Calculated properties

Nb2 V2 W1 [R-3m, rhombohedral] by r2SCAN -> V/N 16 Å^3/atom
Al2SbP [I-42d], at 1 GPa by HSE06 -> ΔV/V -1.522 %
Fe1 Mn1 [C2/m, monoclinic] by PBEsol -> unit-cell parameter a 8.836 angstrom, cell length b 2.438 angstrom, lattice parameter c 4.242 angstrom, density 9.171 g/cm3, mean NN distance 2.380 angstrom, conventional unit cell angle β 118.6 °
Ba1 Ca1 Co4 Mg4 Sn8 Sr2 [I4/mmm, tetragonal] by MACE-MPA-0 (machine-learned potential) -> V/N 25 Å^3/atom
AgGaS2 [Amm2] by HSE06 -> computed bandgap energy 0.0 eV; vs experimental value: AgGaS2 (I-42d): band gap 2.7 eV (300 K, thermal gap)
F3 K3 O3 Te1 [R3, rhombohedral] by r2SCAN -> density 3.405 g/cm3, unit-cell parameter a 6.275 angstrom, K-site bond distance averaged over the first neighbor shell 2.931 angstrom
Pd3 Zn1 [P63/mmc, hexagonal], same cell size and shape as MnPd3 by r²SCAN+rVV10 -> computed bandgap energy 0.0 eV
TiSnS2Se2 [Cm], -0.8% uniaxial strain along [010] by rev-vdW-DF2 -> V/N 23 Å^3/atom